Computed values

## Sn2Ge3Te5 in R-3m
r²SCAN results
calculated band-gap energy: 0.00 eV

## BaLa₂FeO₆ in R-3, lattice fixed to that of BaSc₂FeO₆
rSCAN results
calculated band-gap energy: 0.67 eV